Simulation summary

ωB97M-V/SMD//B3LYP-D4 run on first intermediate (INT1) of the OH⁻-induced Si-Si bond cleavage in SiH₂(SiH₃)-SiH₃ (silicon cluster model) in water, 4 further explicit waters, etchant at 1 mol/L, associative path; at this point: adduct finished: Si(central)–Si(leaving) Wiberg index = 0.97, net atomic charge of the silicon centre from intrinsic atomic orbitals = 0.40 e, partial charge on the leaving silicon from intrinsic atomic orbital analysis = 0.34 e, Wiberg bond index of the newly formed Si–O bond = 0.35
ωB97M-V/SMD//B3LYP-D4 run on the third transition state in the aqueous oxidation of the Si-Si bond of SiHF-Si on an edge of a ten-atom cage cut from silicon and capped with H, as on a (100) face (a cluster model of silicon) by H2O2 with F⁻, 3 further explicit waters, etchant at 1 mol/L, its parts already together, multistep oxidation; at this point: 2 Si-O bonds form, Si-Si breaks and O-O breaks finished: Si(central)–Si(leaving) Wiberg index = 0.65, net atomic charge of the silicon centre from intrinsic atomic orbitals = 0.94 e, partial charge on the leaving silicon from intrinsic atomic orbital analysis = 0.04 e, Wiberg bond order (WBO) of the forming silicon–oxygen bond = 0.06
ωB97M-V/SMD//B3LYP-D4 run on first transition state in the aqueous oxidation of the Si-Si bond of Si(OH)3-SiH2CH3 (a cluster model of carbon-doped silicon) by HO2⁻, 3 further explicit waters, etchant at 1 mol/L, multistep oxidation; at this point: Si-O forms finished: Si(central)–Si(leaving) Wiberg index = 0.88, net atomic charge of the silicon centre from intrinsic atomic orbitals = 1.49 e, partial charge on the leaving silicon from intrinsic atomic orbital analysis = 0.53 e, Wiberg bond order (WBO) of the forming silicon–oxygen bond = 0.23
ωB97M-V/SMD//B3LYP-D4 run on third transition state in the aqueous cleavage of the Si-Si bond of SiH(NH2)2-SiH3 (a cluster model of silicon-rich nitride) by water, 3 further explicit waters, in pure water, associative path; at this point: Si-O forms finished: Si(central)–Si(leaving) Wiberg index = 0.91, net atomic charge of the silicon centre from intrinsic atomic orbitals = 1.15 e, partial charge on the leaving silicon from intrinsic atomic orbital analysis = 0.30 e, Wiberg bond order (WBO) of the forming silicon–oxygen bond = 0.16
ωB97M-V/SMD//B3LYP-D4 run on the first intermediate in the aqueous cleavage of the Si-Si bond of Si(OH)F-Si on an edge of a ten-atom cage cut from silicon and capped with H, as on a (100) face (a cluster model of silicon) by NH2O⁻, 3 further explicit waters, etchant at 1 mol/L, associative path; at this point: adduct finished: Si(central)–Si(leaving) Wiberg index = 0.87, net atomic charge of the silicon centre from intrinsic atomic orbitals = 1.18 e, partial charge on the leaving silicon from intrinsic atomic orbital analysis = -0.04 e
ωB97M-V/SMD//B3LYP-D4 run on solvated second intermediate (INT2) in HF₂⁻ cleavage of the Si-Si bond of cluster SiF₃-SiH₂SiH₃ (Si model) in aqueous solution, 3 further explicit waters, etchant at 1 mol/L, associative path; at this point: adduct finished: Si(central)–Si(leaving) Wiberg index = 0.79, net atomic charge of the silicon centre from intrinsic atomic orbitals = 1.72 e, partial charge on the leaving silicon from intrinsic atomic orbital analysis = 0.04 e
ωB97M-V/SMD//B3LYP-D4 run on third transition state in the aqueous oxidation of the Si-Si bond of Si(OH)3-Si(SiH3)(GeH3)2 (a cluster model of SiGe) by peracetic acid, 3 further explicit waters, etchant at 1 mol/L, multistep oxidation; at this point: Si-O forms, Si-Si breaks, O-O breaks and H transfer finished: Si(central)–Si(leaving) Wiberg index = 0.68, net atomic charge of the silicon centre from intrinsic atomic orbitals = 1.61 e, partial charge on the leaving silicon from intrinsic atomic orbital analysis = -0.13 e
ωB97M-V/SMD//B3LYP-D4 run on first intermediate (INT1) of the NH₂O⁻-induced Si-Si bond cleavage in SiH₂F-SiH₃ (silicon cluster model) in water, 3 further explicit waters, etchant at 1 mol/L, associative path; at this point: adduct finished: Si(central)–Si(leaving) Wiberg index = 0.94, net atomic charge of the silicon centre from intrinsic atomic orbitals = 0.93 e, partial charge on the leaving silicon from intrinsic atomic orbital analysis = 0.30 e, Wiberg bond index of the newly formed Si–O bond = 0.47
ωB97M-V/SMD//B3LYP-D4 run on the second transition state in the aqueous cleavage of the Si-Si bond of Si(OH)3-SiH(SiH3)2 (a cluster model of silicon) by F⁻, 3 further explicit waters, etchant at 1 mol/L, associative path; at this point: Si-Si breaks finished: Si(central)–Si(leaving) Wiberg index = 0.48, net atomic charge of the silicon centre from intrinsic atomic orbitals = 1.78 e, partial charge on the leaving silicon from intrinsic atomic orbital analysis = -0.35 e
ωB97M-V/SMD//B3LYP-D4 run on intermediate in the aqueous oxidation of the Si-Si bond of SiH2(OH)-SiH3 (a cluster model of silicon) by H2O2 with NH3, 3 further explicit waters, etchant at 1 mol/L, its parts already together, multistep oxidation; at this point: adduct finished: Si(central)–Si(leaving) Wiberg index = 0.93, net atomic charge of the silicon centre from intrinsic atomic orbitals = 0.89 e, partial charge on the leaving silicon from intrinsic atomic orbital analysis = 0.29 e
ωB97M-V/SMD//B3LYP-D4 run on the first transition state in the aqueous oxidation of the Si-Si bond of SiH(SiH3)2-SiH3 (a cluster model of silicon) by HO2⁻, 2 further explicit waters, etchant at 1 mol/L, multistep oxidation; at this point: Si-O forms finished: Si(central)–Si(leaving) Wiberg index = 0.98, net atomic charge of the silicon centre from intrinsic atomic orbitals = 0.01 e, partial charge on the leaving silicon from intrinsic atomic orbital analysis = 0.46 e
ωB97M-V/SMD//B3LYP-D4 run on the first intermediate in the aqueous cleavage of the Si-Si bond of SiH2F-SiH3 (a cluster model of silicon) by HF2⁻ with NH4⁺, 3 further explicit waters, etchant at 1 mol/L, its parts already together, associative path; at this point: adduct finished: Si(central)–Si(leaving) Wiberg index = 0.96, net atomic charge of the silicon centre from intrinsic atomic orbitals = 0.93 e, partial charge on the leaving silicon from intrinsic atomic orbital analysis = 0.33 e